DFT results

reaction Si3H8* → SiH3SiHSiH3* + H* on Si-terminated CoSi2(111) precovered with 6.3 CH2CHCH2 per nm², 1.12 nm² cell / harmonic transition-state theory on r2SCAN+rVV10//rev-vdW-DF2 (remark: the same calculation in rev-vdW-DF2 missed its lab check on clean surfaces' barriers; the surface itself rearranges; an adsorbed state may be short-lived; the search may have missed a lower arrangement of the layer; the barrier may be too low, as DFT didn't follow the whole path) / log10 of the backward rate constant in s⁻¹ (300 °C, per site at unit coverages): -0.6
reaction Mo((CH3)3CN)2(N(CH3)2)* → Mo((CH3)3CN)(N(CH3)2)* + (CH3)3CN* on Mo(111) / harmonic transition-state theory on rev-vdW-DF2 (remark: this method missed its lab check on barriers) / log10 of the forward rate constant in s⁻¹ (200 °C): 9.6 / log10 of the forward rate constant in s⁻¹ (300 °C): 10.2 / log10 of the forward rate constant in s⁻¹ (400 °C): 10.6 / log10 of the backward rate constant in s⁻¹ (300 °C, per site at unit coverages): 3.8
amorphous 3:1:1 indium-gallium-zinc oxide, Zn atom (neighbours O at 2.04, 2.08, 2.11 and 2.13 Å; H at 1.67 Å; nearest metal Zn at 2.92 Å; 1.67 Å from the defect) at interstitial H (charge -1; as H on metal; nearest metals Zn at 1.7 Å, In at 1.9 Å, In at 3.0 Å, In at 3.3 Å and Ga at 3.4 Å) / LAK ΔSCF on r2SCAN geometries (remark: not checked against measurements; a learned potential made the glass; usually not the lowest form at this charge; without the cell's charged background, about 0.2 eV higher per unit of positive charge) / core-level Zn 2p binding-energy shift (relative to its element's mean in the defect-free film): 0.41 eV
gaseous VO(OH)⁻, quartet, anion of: hydroxooxovanadium / r2SCAN-D4//ωB97X-D3(BJ) (remark: the doublet is spin-contaminated, so the true gap may differ much) / electronic energy of the doublet relative to the quartet: 0.40 eV
amorphous Ga-Zn-O with Ga:Zn = 2:1, O atom (bonded to 2 Ga and 1 Zn; 3.97 Å from the defect) at interstitial H (charge -1; as H on metal; nearest metals Zn at 1.6 Å, Zn at 1.7 Å, Zn at 2.4 Å, Zn at 2.8 Å and Ga at 3.5 Å) / LAK on r2SCAN geometries (remark: such values missed their lab check; a learned potential made the glass; usually not the lowest form at this charge; includes a lasting rearrangement of the glass) / quadrupole coupling C_Q of ¹⁷O: 4.85 MHz
fifth intermediate in the aqueous cleavage of the Si-N bond of Si(NH2)2(OH)-N(SiH3)2 (a cluster model of silicon nitride) by water (helped by H3PO4), 3 further explicit waters, etchant at 1 mol/L, associative path; at this point: adduct / B3LYP-D4/C-PCM / Si-N distance (bond to the leaving group): 1.751 Å
InLaPt₄ (F-43m), r2SCAN structure / HSE06 / ballistic conductance per area (across the (001) plane): 0.359 ×10¹⁵ S/m² / ballistic conductance per area (across the (110) plane): 0.371 ×10¹⁵ S/m² / ballistic conductance per area (across the (111) plane): 0.366 ×10¹⁵ S/m²
clean Ge(001)-(2×1), reaction SiH2Cl2(g) → SiHCl2* + H* (dissociative adsorption; SiHCl2 goes to the P atom and H to the Ge atom) at the two atoms of one dimer (bare Ge and bare P), 2.56 nm² cell / HSE06-D3(BJ)//r2SCAN+rVV10 (remark: not checked against measurements; its electronic state is in doubt) / adsorption energy before reaction (negative if bound): -0.69 eV / reaction energy (from the separated reactants to the product): -1.75 eV
(0001) surface of ruthenium carrying 1.0 Cl per nm² on the terrace, etch step *RuOCl + *Cl → RuOCl2(g) (the Ru is an adatom, and takes Cl from the terrace), 1.01 nm² cell / RPBE//r2SCAN+rVV10 (remark: not checked against measurements; a higher saddle may lie on the way; its electronic state is in doubt; the open-shell product is less sure) / overall barrier (largest rise from any state to a later one, desorption included): 3.83 eV
the first intermediate in the aqueous cleavage of the Si-O bond of SiF3-OGe(OH)3 (a cluster model of SiGe's oxide) by OH⁻, 3 further explicit waters, etchant at 1 mol/L, associative path; at this point: adduct / ωB97M-V/SMD//B3LYP-D4 / Si-O Wiberg bond order (bond to the leaving group): 0.69 / intrinsic atomic orbital charge on the central Si: 1.99 e / intrinsic atomic orbital charge on the leaving O: -0.99 e
Y-doped polar orthorhombic Hf₀.₅Zr₀.₅O₂ (Pca2₁) with Y on 6.25% of cation sites and charge-compensating vacancies on 1.56% of O sites, (111) film at -3% biaxial strain, one quasi-random Hf15Zr15Y2O63 cell, single domain, axis 1 the long one and 3 along the polarization as counted from fluorite / r2SCAN (remark: not checked against measurements) / piezoelectric constant e33: -1.95 C/m² / piezoelectric constant e31: -0.63 C/m² / piezoelectric constant e32: -1.84 C/m² / piezoelectric constant e15: -0.03 C/m² / piezoelectric constant e24: 0.87 C/m²
gaseous BMe2(NCO), name: (isocyanato)dimethylborane / ωB97X-D3(BJ) / B-C distance (center to ligand): 1.569 Å / B-N distance: 1.442 Å / C-B-C angle: 123 degrees / smallest C-B-N angle: 118 degrees / largest C-B-N angle: 120 degrees
rock salt Ga0.75Sc0.25N with Gd on 16.7% of the cation sites, stress-free, one quasi-random Ga28Sc12Gd8N48 cell / r2SCAN (remark: not checked against measurements) / lattice constant a: 4.529 Å
the gas-phase dissociation AlMe(iBu)⁻ → AlMe + iBu⁻ / ωB97M-V//ωB97X-D3(BJ) (remark: not checked against measurements) / dissociation energy at 0 K: 2.55 eV
gaseous Te(NHMe)2⁺, doublet, cation of: bis(methylamido)tellurium / ωB97X-D3(BJ) / shortest Te-N distance (center to ligand): 1.937 Å / longest Te-N distance (center to ligand): 1.951 Å / N-Te-N angle: 96 degrees
TaCl₅ on 1L h-BN, free-standing, coverage 0.74 per nm², intact / rev-vdW-DF2//r2SCAN+rVV10 (remark: not checked against measurements) / adsorption energy (negative if bound): -0.42 eV